At the PBEsol ΔSCF on r2SCAN+rVV10 geometries level, a Cl atom (in BCl2; bonded to B) of reacted BCl3 (split into BCl2 (on O and Zn) and Cl (on Zn)) on bare wurtzite ZnO(10-10) (coverage 0.75 per nm²) (remark: its lab check passed, but had no case like this; other products may be lower) shows a core-level Cl 2p3/2 binding energy (from the vacuum level of the adsorbate-free surface, calibrated to one measured line) of 205.55 eV.
According to optB86b-vdW on r2SCAN geometries, K diffusion by exchange with a vacancy in CoSi2 (#225) (on Si's site, paired with a vacancy of Si, rich limits set by the pure elements or spontaneous vacancies, ignoring other compounds) (remark: the same calculation in r2SCAN missed its lab check; an upper bound; diffusion in real samples may be far faster) has an activation energy of diffusion with equilibrium vacancies (Co-rich) of 1.19 eV and an activation energy of diffusion with equilibrium vacancies (Si-rich) of 1.86 eV.
At the r2SCAN level, an O atom (bonded to 1 Ga and 2 Zn; to 2 Ga and 1 Zn without the defect; 3.11 Å from the defect) at an O vacancy (charge +2; the missing O was bonded to 1 Ga and 2 Zn; nearest metals Zn at 2.5 Å, Zn at 2.5 Å, Ga at 2.8 Å, Ga at 3.1 Å and Ga at 3.4 Å) in a-Ga-Zn-O (cation ratio Ga:Zn = 1:1) (remark: such values missed their lab check; a learned potential made the glass; includes a lasting rearrangement of the glass) shows a quadrupole coupling C_Q of ¹⁷O of 5.52 MHz and a field-gradient asymmetry η of 0.87.
At the HSE06+D3(BJ) level, a near-interface Al-O bond in amorphous Al2O3 on 1L WSe2 (1.8 Å into the amorphous Al2O3 from interface 1, total charge 0, reaction: among the atoms of Al-O + HF, a step that breaks Al-O and O-H and forms Al-F and O-H) (remark: one path at one site in one model; a more direct path may be much lower; an end point may not be fully relaxed; may include a change elsewhere in the stack; not checked against measurements) shows an energy of the transition state relative to the neutral site alone and HF in the gas of -0.67 eV.
According to HSE06-D3(BJ)//r2SCAN+rVV10, the reaction O-H* + O-In(NMe2)2* → (O)2In(NMe2)* + HNMe2 (later ligand exchange; following O-H* + In(NMe2)3 → O-In(NMe2)2* + HNMe2; the grafted In is bonded to two O of the surface) on hydroxylated bixbyite In2O3(111) with 3.4 bridging OH/nm² (1.78 nm² cell) (remark: r2SCAN+rVV10 missed its lab check on barriers; other bonds change too; the path ends above the lowest product, and the step's own rise may be far lower) has an overall barrier (largest rise from any state to a later one, desorption included) of 2.30 eV.
At the PBE0-D3(BJ)//ωB97X-D3(BJ) level, gaseous Ni(EtCp)(HCOO) (remark: the singlet is spin-contaminated, so the true gap may be twice this) shows an energy of the singlet relative to the triplet of 26.5 kJ/mol.
According to r2SCAN, P_Si at the coincidence-site interface between C54 TiSi2(001) and TiN(111) terminated by Ti (most stable site, one solute atom per 1.38 nm², matched at 7:19 surface cells, rotated by 4.2°, TiN strained by -3.1% and -3.6%, with a the shortest axis and c the longest) (remark: an idealized interface, with no sites tried inside the TiN; may not be fully relaxed; the host has moments that may be an artifact; the interface was relaxed in a higher electronic state) has a shortest P-Si distance from the solute of 2.38 Å, a shortest P-Ti distance from the solute of 2.39 Å and a Voronoi volume of the P solute of 13.9 Å³.
According to HSE06-D3(BJ)//r2SCAN+rVV10, the reaction O-H* + O-ZnEt* → (O)2Zn* + C2H6 (later ligand exchange; following O-H* + ZnEt2 → O-ZnEt* + C2H6; the grafted Zn is bonded to two O and one OH of the surface) on hydroxylated monoclinic HfO2(001), with 7.6 bridging OH per nm² (1.06 nm² cell) has a theoretical gap of the thin slab with its surface states (before the step) of 4.49 eV, a highest occupied level of the slab (before the step, relative to vacuum) of -6.50 eV, a lowest unoccupied level of the slab (before the step, relative to vacuum) of -2.00 eV, a theoretical gap of the thin slab with its surface states (at the transition state) of 4.85 eV, a theoretical gap of the thin slab with its surface states (after the step, with any gaseous product gone) of 4.66 eV and a highest occupied level of the slab (after the step, with any gaseous product gone, relative to vacuum) of -7.34 eV.
At the RPBE on rescaled r2SCAN geometries level, an extra Br atom in amorphous W2N (in one cell, at the most stable site, with nearby atoms W 2.59, W 2.59, N 2.84, N 2.90, N 2.95, N 2.96, W 2.97 Å away, without zero-point energy) (remark: not checked against measurements; the glass itself settled at a site, which makes this unsure; a most stable site has a host atom moved to another place, and a lower one may have been missed; a learned potential made the glass) shows a solution energy at the most stable site (per atom, from Br2 gas) of 1.70 eV.
According to B3LYP-D4/C-PCM, the intermediate in the aqueous cleavage of the Ge-Ge bond of GeH(OH)2-GeH3 (a cluster model of germanium) by acid hydrolysis with H3O⁺ (3 further explicit waters, etchant at 1 mol/L, direct path with no adduct; at this point: with the bond broken and a new group on the center) has a Ge-Ge distance (bond to the leaving group) of 4.283 Å.
According to HSE06 ΔSCF on r2SCAN geometries, a Ga atom (with a share of the trapped electrons; neighbours O at 1.87, 1.88 and 1.93 Å; nearest metal Ga at 2.41 Å; 3.5 Å from the defect) at interstitial H (charge -1; as a hydroxyl; nearest metals Ga at 2.3 Å, Ga at 2.5 Å, Ga at 2.6 Å, Ga at 2.7 Å and Ga at 2.9 Å) in a-In-Ga-O (cation ratio In:Ga = 1:5) (remark: not checked against measurements; a learned potential made the glass; metals trap two of the electrons, and in HSE06 such forms are almost never as stable as charge +1; includes a lasting rearrangement of the glass; without the cell's charged background, about 0.2 eV higher per unit of positive charge) has a core-level Ga 2p binding-energy shift (relative to its element's mean in the defect-free film) of -0.82 eV.
At the HSE06 level, a complex of a Cr interstitial defect and substitutional In (Cr_i–In_Si) in Si-I (charge +1, spin 2, about Cs symmetry, nucleus: In with 4 Si at 2.45 to 2.68 Å and 1 Cr at 2.61 Å, part of the defect, 2.61 Å from the atom with the most spin) (remark: rough, as it's sensitive to the k-mesh; the isotropic part lacks core polarization) shows an isotropic ¹¹⁵In hyperfine coupling a of -18.9 MHz and an axial ¹¹⁵In hyperfine coupling b (A∥ = a + 2b) of -11.6 MHz.
According to rev-vdW-DF2//r2SCAN+rVV10, the removal of one surface atom as NbBr3(g) on Nb(110) + 3.3 Br/nm² (adsorbed on the bare surface) (0.92 nm² cell) (remark: not checked against measurements; an upper bound) has a removal energy (at the easiest site found, with any ligands taken from the surface) of 9.28 eV.
According to ωB97M-V/SMD//B3LYP-D4, the third transition state in the aqueous cleavage of the Si-N bond of Si(OH)3-NHSi(OH)3 (a cluster model of silicon nitride) by HF2⁻ with NH4⁺ (3 further explicit waters, etchant at 1 mol/L, its parts already together, associative path; at this point: Si-N breaks) has a Si-N Wiberg bond order (bond to the leaving group) of 0.21, an intrinsic atomic orbital charge on the central Si of 1.93 e and an intrinsic atomic orbital charge on the leaving N of -1.00 e.
According to r2SCAN, Ca replacing Rh (CaRh) in RhAl (#221) (rich limits set by the pure elements or spontaneous vacancies, ignoring other compounds) (remark: not checked against measurements; may not be converged with the cell's size) has a solution energy (Rh-rich, Ca from bulk Ca) of 4.15 eV and a solution energy (Al-rich, Ca from bulk Ca) of 2.37 eV.
According to harmonic transition-state theory on optB88-vdW//rev-vdW-DF2, the formation of O2* and O* from O3* on the Rh(111) slab with Cp preadsorbed at a surface density of 1.3 nm⁻² (1.57 nm² cell) (remark: the same calculation in rev-vdW-DF2 missed its lab check on clean surfaces' barriers; no saddle, as the path falls straight to the products; may be too fast, as any rise to the separated fragments isn't counted; a reactant or product has no intact minimum) has a log10 of the backward rate constant in s⁻¹ (300 °C, per site at unit coverages) of -6.4.